DFT results

According to r2SCAN ΔSCF on r2SCAN+rVV10 geometries, a surface Hf atom (bonded to 6 O, and to O of the adsorbate; 1.7 Å below the adsorbate-free surface's top heavy atom; one of 3 alike) beside intact adsorbed dicobalt hexacarbonyl tert-butylacetylene on hydroxylated monoclinic HfO2(-111), with 2.3 terminal OH and 2.3 bridging OH per nm² (coverage 0.76 per nm²) (remark: its lab check passed, but had no case like this; its calibration, in a metal, may not carry over; less sure, as electrons probably drifted into a level that the hole pulls down; less sure for a transition metal in a compound) has a core-level Hf 4f7/2 binding energy (from the vacuum level of the adsorbate-free surface, calibrated to one measured line) of 21.62 eV.